Calculated properties

rhombohedral Cd4 S1 Se4 Zn1 (11-20) (#160), 6.3 Å thick layer
functional: PBEsol
surface energy σ: 0.4 J/m2

rhombohedral Au2 Sb1 Sn1 (11-20) (#160), 6.2 Å thick layer
functional: r²SCAN
surface energy σ: 0.5 J/m2